vacuum-separated HfO2 (101) slab containing 8 cation planes and constructed from the non-centrosymmetric orthorhombic structure (space group Pca2_1), polar axis along c, under +1.5% biaxial strain, 1 OH⁻ adsorbed on the positive surface and 1 H⁺ on the negative surface per 37 Å² cell
functional: HSE06 on r²SCAN+rVV10 geometries
remark: not checked against measurements; sensitive to the arrangement of H; the k-mesh can miss a band edge
ionization potential of the positively poled surface: 7.70 eV
ionization potential (IP) of the negative polar face: 5.86 eV
electron affinity of the positive polar surface: 3.30 eV
electron affinity of the negative polar surface: 1.46 eV
theoretical bandgap (counting any surface states): 4.40 eV

polar orthorhombic (Pca21) HfO2 with Al on 6.25% of the cation sites and F on 3.12% of the anion sites, stress-free, one quasi-random Hf30Al2O62F2 cell
functional: PBEsol
remark: not checked against measurements
lattice parameter a: 5.234 Å
cell parameter b: 4.999 Å
c: 5.033 Å

gas-phase oxidative addition Rh(C2H4)Cp + CH3CH2I → Rh(C2H4)(C2H5)CpI
functional: ωB97X-D3(BJ)
q_Hirshfeld(Rh) in the product: 0.38 e

reaction MoH2Cl2(g) + e⁻ → MoH2Cl⁺(g, rearranged) + Cl⁻(g) + e⁻
functional: PBE0-D3(BJ)//ωB97X-D3(BJ)
remark: not checked against measurements
0 K thermochemical threshold energy: 8.49 eV

amorphous mixed oxide of indium, gallium and zinc in the atomic proportions 1:1:2, In atom (neighbours O at 2.11, 2.12, 2.13, 2.16 and 2.21 Å; nearest metal Zn at 3.06 Å; 3.95 Å from the defect) at an O vacancy (charge +1; the missing O was bonded to 1 In and 2 Zn; nearest metals Zn at 1.7 Å, Zn at 2.2 Å, In at 2.2 Å, Zn at 2.8 Å and In at 3.2 Å)
functional: r2SCAN
remark: not checked against measurements; a learned potential made the glass; it may ionize in a larger cell; this method's Ga and In couplings were 30 to 70% too small in two measured radicals; the isotropic part lacks core polarization; this form is never the stable one in HSE06
isotropic part of the ¹¹⁵In hyperfine tensor: 118 MHz
principal value of A(¹¹⁵In) with the smallest magnitude: 117 MHz
intermediate-magnitude principal value of the ¹¹⁵In hyperfine tensor: 118 MHz
¹¹⁵In hyperfine coupling tensor principal component (largest in magnitude): 119 MHz

bixbyite In2O3, C incorporated on the O sublattice (C_O)
functional: r2SCAN
remark: this charge state isn't settled
nearest-neighbour C–O distance, charge state +3: 1.37 Å
off-center displacement of C (charge state +3): 1.49 Å
nearest-neighbour C–In distance, charge state -1: 2.12 Å
off-center displacement of C (charge state -1): 0.12 Å

bare Mo(110) slab, reaction Hf(NEtMe)4 → Hf(NEtMe)3* + NEtMe* (Hf(NEtMe)4 = tetrakis(ethylmethylamido)hafnium), 1.12 nm² supercell, gas pressure 10 Pa
functional: transition-state theory on rev-vdW-DF2//r²SCAN+rVV10
remark: this method missed its lab check on sticking probabilities; an unconfirmed saddle; crowded by its periodic images; the product can fall back, so it assumes a further step that takes 1 s; with estimated vibrations
log10 of the site-normalised net rate (s⁻¹) at 150 °C, parallel reactions not considered: -0.8
log10 of the site-normalised net rate (s⁻¹) at 250 °C, parallel reactions not considered: -0.8
log10 of the site-normalised net rate (s⁻¹) at 350 °C, parallel reactions not considered: -0.7
log10 of the site-normalised net rate (s⁻¹) at 450 °C, parallel reactions not considered: -0.7

Σ13 (510)[001] symmetric tilt grain boundary in rock-salt TiN
functional: r2SCAN
d_min(N-N): 2.83 Å
minimum N–Ti separation: 1.93 Å
d_min(Ti-Ti): 2.80 Å

cubic W (space group Im-3m, cubic), Si solute–vacancy exchange jump into a neighboring W site, d = 2.74 Å, Δ(x, y, z) = (0.5, 0.5, 0.5) in fractional coordinates
functional: RPBE
remark: not checked against measurements
migration energy Em: 0.23 eV

SiCl4/hydroxylated α-Al2O3(0001), bridging OH density 15.3 nm⁻², intact molecule, surface coverage 0.73 nm^-2
functional: rev-vdW-DF2//r²SCAN+rVV10
remark: not checked against measurements
ΔE_ads (negative means binding): -0.40 eV

Ru(10-15) with adsorbed CNH2
functional: rev-vdW-DF2
sum of net atomic Bader charges over the adsorbate: -0.49 e
ΔΦ (after minus before adsorption) at one adsorbate per 1.35 nm²: -0.33 eV
highest harmonic vibrational frequency of the adsorbate: 3390 cm^-1

bare C54-TiSi2(001) versus amorphous SiO2 with 4.1 OH per nm², initial uptake of HfCl4 after the inhibitor ethanol (100 Pa; a full layer wherever it stays), precursor at 10 Pa
functional: transition-state theory on r²SCAN+rVV10 (no better than guessing on published processes)
remark: this method missed its lab check on sticking probabilities; first steps on ideal surfaces, not a film's selectivity; one patch of a glass that a learned potential made; the limits are for a further step that takes 1 s or no time; the slab has a lower form; this approach missed its lab check on selectivity; uptake on TiSi2(001) is rough
lower bound on log10 of the TiSi2(001):SiO2 uptake-rate ratio at 150 °C: -18.8
lower bound on log10 of the TiSi2(001):SiO2 uptake-rate ratio at 250 °C: -18.6
lower bound on log10 of the TiSi2(001):SiO2 uptake-rate ratio at 350 °C: -18.4
upper bound of the log10 uptake-rate ratio of TiSi2(001) to SiO2 at 150 °C: -8.0
upper bound of the log10 uptake-rate ratio of TiSi2(001) to SiO2 at 250 °C: -7.3
upper bound of the log10 uptake-rate ratio of TiSi2(001) to SiO2 at 350 °C: -6.8

wurtzite AlN with O on 6.25% of the anion sites and compensating vacancies on 2.08% of the cation sites, (0001) film at +1% biaxial strain, Al47N45O3 cell, single domain
functional: PBEsol
remark: not checked against measurements
piezoelectric coefficient e33: 1.76 C/m²
piezoelectric coefficient e31: -0.65 C/m²
piezoelectric coefficient e15: -0.28 C/m²
e31,eff of a substrate-clamped thin film: -1.25 C/m²

hydroxylated rutile SnO2(110), with 4.7 terminal OH and 4.7 bridging OH per nm², after replacing 2.3 OH per nm² by F, cell area 1.29 nm²
functional: r²SCAN+rVV10
remark: from a provisional projection; sensitive to the slab's thickness
mean ICOHP per F–Sn bond, added F with 1 Sn neighbours: -5.21 eV
ICOBI-derived mean bond order of F–Sn bonds formed by added F having 1 Sn in the first coordination shell: 0.49

Be-substituted polar orthorhombic HfO2 with Be on 6.25% of cation sites and 3.12% of the O sites vacant to compensate it, zero stress, one Hf30Be2O62 SQS supercell, coherent switching, oxygen moving across the cation planes, Pbcm pathway
functional: PBEsol
remark: not checked against measurements
polarisation switching barrier: 158.1 meV per formula unit
reaction energy of polarization switching, E_final − E_initial, without dopant rearrangement: 30.8 meV per formula unit
c-axis spontaneous polarization, half the polarization change on switching: 71.0 μC/cm²

initially bare Al(110), after adsorbing 26.7 H per nm², 0.90 nm² cell
functional: r²SCAN+rVV10
remark: a rebuilt layer, which a real surface needn't reach; from a provisional projection
⟨ICOHP⟩ of intact Al–Al back bonds prior to surface modification (lifted surface Al bearing 6 added H): -2.69 eV
mean ICOHP of unbroken backbonds to Al after surface modification (lifted surface Al bound to 6 of the added H atoms): -1.14 eV

H2S adsorbed on bare 4H-SiC(11-20), coverage 0.93 per nm², reacted: split into SH (on Si) and H (on C), 1 S-H bond opened
functional: HSE06-D3//r²SCAN+rVV10
remark: the same calculation in r2SCAN+rVV10 missed its lab check; other products may be lower
reactive adsorption energy E_ads vs. gas-phase adsorbate (more negative = stronger binding): -3.22 eV

gas-phase ligand exchange between WF6 and SiH2Cl2 to form WHF5 and SiHCl2F
functional: ωB97X-D3(BJ)
molar activation entropy from infinitely separated reactants along the singlet reaction path at 1 bar and 298 K: -162.2 J/(mol K)
ZPVE term in the enthalpy barrier for the singlet channel with respect to infinitely separated reactants: 6.9 kJ/mol

clean Si(001)-(2×1) surface, band of the Si-H stretch of SiH2 bonded to Cl and Si (2 modes per cell) at the reacting site after the step SiH3Cl(g) → SiH2Cl* + H* (at the two atoms of one dimer (bare Si and bare Si)), simulation cell of 2.4 nm²
functional: rev-vdW-DF2
remark: the product may have lower forms
mean bond distance of the stretching bonds: 1.496 Å

aqueous conversion of [InCl5(H2O)]²⁻ (octahedral, singlet) to [InCl5]²⁻ (trigonal bipyramidal, singlet), reaction balanced with liquid water
functional: LC-ωPBE-D3(BJ)/SMD//B3LYP-D4 with no outer waters
remark: not checked against measurements
ΔG° at 25 °C: -11.4 kJ/mol

the reaction IrCp(CO)2(g) + 2 Al(C2H5)3(g) → IrAl(s) + AlCp(g) + 3 C2H4(g) + 3 C2H6(g) + 2 CO(g)
functional: RPBE//rev-vdW-DF2
remark: this method missed its lab check, putting depositions too far uphill
ΔEel for the reaction: -0.05 eV
reaction free energy at 200 °C with each gas at 1 bar: -3.96 eV
reaction free energy at 300 °C with each gas at 1 bar: -4.72 eV
reaction free energy at 400 °C with each gas at 1 bar: -5.45 eV

β-Si3N4 (space group P63/m, hexagonal), Sn incorporated on the Si sublattice (Sn_Si), charge state 0, orientational average
functional: PBEsol (partly with r²SCAN force constants) + T-matrix and Boltzmann transport
remark: the same calculation in r2SCAN missed its lab check; may not be converged in the phonon mesh; this method makes the pure crystal's conductivity far too high; a defect's relative effect may be much too large
critical defect concentration for a 10% drop in κL at 300 K: 2.6e+18 cm^-3
critical defect concentration for a 50% drop in κL at 300 K: 4.3e+19 cm^-3

the reaction SiH3N(C(CH3)(NCH(CH3)2))(CH(CH3)2)* → SiH2N(C(CH3)(NCH(CH3)2))(CH(CH3)2)* + H* on Si-terminated CoSi2(111)
functional: harmonic transition-state theory on rev-vdW-DF2
remark: this method missed its lab check on barriers
decadic logarithm of the forward rate coefficient in s⁻¹ at 200 °C: 7.6
decadic logarithm of the forward rate coefficient in s⁻¹ at 300 °C: 8.4
decadic logarithm of the forward rate coefficient in s⁻¹ at 400 °C: 8.9
base-10 logarithm of the per-site reverse rate constant in s⁻¹ at 300 °C and unit coverages: -3.6
base-10 logarithm of the reactive sticking coefficient at 300 °C: -2.7

Al(CH3)2Cl on the Al/Ni-terminated (110) surface of NiAl at an initial CO coverage of 8.5 nm⁻², A = 0.94 nm²
functional: rev-vdW-DF2
remark: this method missed its lab check on clean surfaces
binding energy to the surface (negative if bound): -0.58 eV

[Ti(OH)4(H2O)2] in aqueous solution, singlet state, distorted octahedral geometry
functional: ωB97M-V/SMD//B3LYP-D4 with no outer waters
Ti–OH Wiberg bond index (min): 0.77
WBI_max(Ti–OH): 0.96
lowest Ti–OH2 Wiberg bond index: 0.17
maximum titanium–water bond order (Wiberg): 0.22

CH2CC* → CHCC* + H* on the Al-terminated θ-CuAl2(001) surface
functional: rev-vdW-DF2
remark: this method missed its lab check; the surface itself rearranges
activation energy (Ea) relative to the adsorbed reactant state: 1.55 eV

Si0.5Ge0.5(100), with OH on each dimer's Si and H on its Ge, on alternate sides of the row, surface O atom (bonded to Si, and to Hf of the adsorbate; level with the adsorbate-free surface's top heavy atom) beside the adsorbed product of the step O-H* + Hf(NMe2)4 → O-Hf(NMe2)3* + HNMe2, coverage 0.82 per nm²
functional: r²SCAN on r²SCAN+rVV10 geometries
remark: one random arrangement of the alloy; the product may have lower forms
atoms-in-molecules (AIM) charge on O in the ground state: -1.50 e
atoms-in-molecules (AIM) charge on O with the core vacancy present and its charge counted: -0.88 e

gaseous bis(acetylacetonato)palladium (Pd(acac)2), C atom (bonded to 3 H and C; one of 4 alike), isolated gas-phase molecule
functional: PBEsol ΔSCF on r²SCAN+rVV10 geometries
remark: its lab check passed, but lacked some of these elements
C 1s binding energy (referenced to the vacuum level, calibrated to one measured line): 290.56 eV
C 1s chemical shift referenced to the carbon atom bonded to 4 H in the free CH4 molecule: -0.28 eV

surface reaction Si2Cl6(a) → SiCl2SiCl3(a) + Cl(a) on the Si termination of hexagonal MoSi2(10-11)
functional: RPBE//rev-vdW-DF2
remark: the reactant is unbound in this method, so this means little
activation energy (Ea) relative to the adsorbed reactant state: 1.17 eV

decomposition of surface-bound CH2CH to C2H2* and H* on Ru/Si-terminated CsCl-type RuSi (110)
functional: harmonic transition-state theory on optB88-vdW//rev-vdW-DF2
remark: the same calculation in rev-vdW-DF2 missed its lab check on barriers
decadic logarithm of the forward rate coefficient in s⁻¹ at 200 °C: 4.7
decadic logarithm of the forward rate coefficient in s⁻¹ at 300 °C: 6.2
decadic logarithm of the forward rate coefficient in s⁻¹ at 400 °C: 7.2
base-10 logarithm of the per-site reverse rate constant in s⁻¹ at 300 °C and unit coverages: 9.5

β-Ga2O3, N incorporated on the O sublattice (N_O), charge +2, spin 1/2, on the O site with 3 Ga at a mean 1.91 Å, about C1 symmetry, nucleus: O with 3 Ga at 1.83 to 1.95 Å, 2.65 Å from the atom with the most spin
functional: HSE06
¹⁷O A-tensor eigenvalue of smallest magnitude: -1.58 MHz
¹⁷O principal hyperfine coupling constant (middle by magnitude): -1.81 MHz
¹⁷O A-tensor eigenvalue of largest magnitude: -13.4 MHz
core spin-polarisation contribution to A_iso(¹⁷O): 2.93 MHz

vacuum-separated Hf0.5Zr0.5O2 (001) slab containing 6 cation planes and constructed from the non-centrosymmetric orthorhombic structure (space group Pca2_1), spontaneous polarization along c, Hf and Zr on alternating atomic planes, positive surface decorated with Cl⁻ and negative surface with H⁺, each at 1 per 26 Å²
functional: r²SCAN+rVV10
remark: not checked against measurements
expansion (+) or contraction (−) of the 1–2 cation layer spacing relative to bulk (numbering starts at the face the polarization points toward): -6.6 %
expansion (+) or contraction (−) of the 2–3 cation layer spacing relative to bulk (numbering starts at the face the polarization points toward): -1.2 %
expansion (+) or contraction (−) of the 3–4 cation layer spacing relative to bulk (numbering starts at the face the polarization points toward): -0.8 %
expansion (+) or contraction (−) of the 4–5 cation layer spacing relative to bulk (numbering starts at the face the polarization points toward): 0.3 %
expansion (+) or contraction (−) of the 5–6 cation layer spacing relative to bulk (numbering starts at the face the polarization points toward): -1.3 %